* non-crystalline HfO₂ carrying 6.7 OH per nm² of surface, C atom (bonded to H and 2 N) of intact adsorbed imidazole, coverage 0.84 per nm²: PBEsol ΔSCF on r²SCAN+rVV10 geometries (remark: not checked against measurements; one small patch, and a learned potential made the glass) core-level C 1s binding-energy shift (relative to C bonded to H and 2 N in gaseous imidazole) -0.85 eV
* non-crystalline SiO₂ carrying 4.1 OH per nm² of surface, C atom (in C3H6O; bonded to 3 H and C; C-C 1.51 Å) of reacted acetone (inserted into a surface Si-O bond), coverage 0.69 per nm²: r²SCAN ΔSCF on r²SCAN+rVV10 geometries (remark: not checked against measurements; one small patch, and a learned potential made the glass; the surface is metastable, as it has a lower form; other products may be lower) core-level C 1s binding-energy shift (relative to C bonded to 3 H and C in gaseous acetone) -0.69 eV, initial-state part of the C 1s shift (relative to C bonded to 3 H and C in gaseous acetone) 0.22 eV, final-state (screening) part of the C 1s shift (relative to C bonded to 3 H and C in gaseous acetone) -0.91 eV
* clean (110) surface of molybdenum, C atom (in C2H6Al; bonded to 3 H and Al) of reacted AlMe2Cl (split into C2H6Al (on Mo) and Cl (on Mo)), coverage 0.89 per nm²: RPBE ΔSCF on r²SCAN+rVV10 geometries (remark: not checked against measurements; other products may be lower) chemical shift of the carbon 1s binding energy relative to carbon bound to 3 H and Al in vapour-phase dimethylaluminium chloride, after adding the work function that the surface has before adsorption -2.09 eV
* hydroxylated α-Al2O3(0001), with 15.3 bridging OH per nm², C atom (bonded to H, O and 2 C) of intact adsorbed AlMe2(OiPr), coverage 0.73 per nm²: PBEsol ΔSCF on r²SCAN+rVV10 geometries (remark: not checked against measurements) ΔBE(C 1s) vs. C bonded to H, O and 2 C in AlMe2(OiPr)(g) -1.37 eV